Simulation summary

* Pt(111) without adsorbates, one impact of a neutral 6.8 eV Xe atom, θi = 45° from the normal, impact parameters b1 = 0.94 Å and b2 = 1.90 Å (both top-layer Pt), Ts = 0 K, depth = 0 at the topmost host atom, negative above: r2SCAN molecular dynamics (remark: one trajectory, not a mean) instantaneous slab kinetic energy (t = 1.3 fs) 0.00 eV, instantaneous slab kinetic energy (t = 24 fs) 0.00 eV, instantaneous slab kinetic energy (t = 44.4 fs) 0.00 eV, instantaneous slab kinetic energy (t = 64.8 fs) 0.00 eV, instantaneous slab kinetic energy (t = 85.7 fs) 0.02 eV, instantaneous slab kinetic energy (t = 103.9 fs) 0.26 eV
* graphite (0001) substrate, one impact of a neutral 36 eV Ar atom, incident along the normal, aimed at a point 0.1 Å from the highest C atom, on a line that passes 0.10 Å from C at the top and 1.36 Å from C at the top, slab at 0 K, depths below the host's highest atom, negative above it: r2SCAN molecular dynamics (remark: one trajectory, not a mean) instantaneous slab kinetic energy (t = 64.4 fs) 14.84 eV, instantaneous slab kinetic energy (t = 77.8 fs) 12.60 eV, instantaneous slab kinetic energy (t = 88.6 fs) 13.99 eV, instantaneous slab kinetic energy (t = 99.2 fs) 9.84 eV, instantaneous slab kinetic energy (t = 139.9 fs) 12.43 eV